First-principles data

compound & case & functional & remark & result \\
\hline
gas-phase reaction Hf(tBu)(NMe2)3 → HfH(NMe2)3 + Me2C=CH2 & - & CCSD(T)//PBE0-D3(BJ) & not checked against measurements & ΔrH(298 K) 88.3 kJ mol⁻¹ \\
the gas-phase ligand exchange MoOCl3 + SiH2I2 → MoOCl2I + SiH2ClI & - & r2SCAN-D4//ωB97X-D3(BJ) & not checked against measurements & reaction enthalpy ΔHr (298 K) -22.7 kJ mol⁻¹ \\
reaction SnCl₂(g) + Si₂H₆(g) → Sn(SiH₃)Cl(g) + SiH₃Cl(g) & - & PBE0-D3(BJ)//ωB97X-D3(BJ) & not checked against measurements & reaction enthalpy ΔHr (298 K) 48.0 kJ mol⁻¹ \\
gas-phase reaction CH3C(O)NCH2 → CH2NCO + CH3 & - & ωB97M-V//PBE0-D3(BJ) & - & heat of reaction, ΔH, at 298 K 294.2 kJ mol⁻¹ \\
gas-phase reaction Mg(OMe)2 + NH3 → Mg(NH2)(OMe) + MeOH & - & r2SCAN-D4//PBE0-D3(BJ) & not checked against measurements & ΔrH(298 K) 60.8 kJ mol⁻¹ \\
gas-phase reaction RuOF3 → RuF3 + O & - & optB88-vdW//PBE0-D3(BJ) & not checked against measurements & heat of reaction, ΔH, at 298 K 488.9 kJ mol⁻¹ \\
reaction Zn(C₂H₅)₂(g) + SiH₄(g) → Zn(C₂H₅)(SiH₃)(g) + C₂H₆(g) & - & CCSD(T)//ωB97X-D3(BJ) & not checked against measurements & reaction enthalpy ΔHr (298 K) -39.6 kJ mol⁻¹ \\
gas-phase reaction GeH3F → GeH2 + HF & - & r2SCAN-D4//PBE0-D3(BJ) & not checked against measurements & ΔrH(298 K) 218.7 kJ mol⁻¹ \\
the gas-phase reaction SiHMe(OEt)2 + NH3 → SiMe(NH2)(OEt)2 + H2 & - & CCSD(T)//PBE0-D3(BJ) & - & ΔrH(298 K) -62.7 kJ mol⁻¹ \\
the gas-phase reaction Ni(acac)2 + NH3 → Ni(NH2)(acac) + Hacac & acac: acetylacetonato & r2SCAN-D4//PBE0-D3(BJ) & not checked against measurements; a ground state's spin is unsure; the program warned about an electronic state & ΔrH(298 K) 135.4 kJ mol⁻¹ \\
gas-phase H-atom attack on Ni(dmap)2 that leaves Ni(CH₃N(CH₂)CH₂CH(CH₃)O)(dmap) and releases H₂ & dmap: 1-dimethylamino-2-propoxide & ωB97M-V//ωB97X-D3(BJ) (ωB97X-V for some structures) & this method missed its lab check on transition metals' reaction enthalpies; spin-contaminated & reaction enthalpy ΔHr (298 K) -49.7 kJ mol⁻¹; ΔG of reaction at 100 °C and 1 bar -65.6 kJ mol⁻¹; ΔG of reaction at 200 °C and 1 bar -69.6 kJ mol⁻¹; ΔG of reaction at 300 °C and 1 bar -73.5 kJ mol⁻¹; ΔG of reaction at 400 °C and 1 bar -77.4 kJ mol⁻¹ \\
gas-phase reaction OCHNCO → NCHO + CO & - & optB88-vdW//PBE0-D3(BJ) & not checked against measurements & heat of reaction, ΔH, at 298 K 382.4 kJ mol⁻¹ \\
the gas-phase reaction SiI3CH2CHCH2 → CH2CHCH2I + SiI2 & - & PBE0-D3(BJ) & not checked against measurements & heat of reaction, ΔH, at 298 K 271.2 kJ mol⁻¹; entropy of reaction at 298 K and 1 bar 182 J/(mol K) \\
protolytic elimination of CH₃CHCH₂ from Ir(CH₂CHCH₂)(CO)₃ + HCl to form IrCl(CO)₃ in the gas phase & - & r2SCAN-D4//ωB97X-D3(BJ) & the same calculation in ωB97M-V missed its lab check on transition metals' reaction enthalpies & reaction enthalpy ΔHr (298 K) -52.3 kJ mol⁻¹ \\
gas-phase reaction Ir(EtCp)(chd) → Ir(cyclo[C(CH2)CHCHCHCH])(chd) + CH3 & chd: 1,3-cyclohexadiene & RPBE//PBE0-D3(BJ) & not checked against measurements & heat of reaction, ΔH, at 298 K 278.2 kJ mol⁻¹ \\
gas-phase reaction AlMe2(OiPr) + HF → AlMe2F + iPrOH & - & r2SCAN-D4//PBE0-D3(BJ) & not checked against measurements & ΔrH(298 K) -52.2 kJ mol⁻¹ \\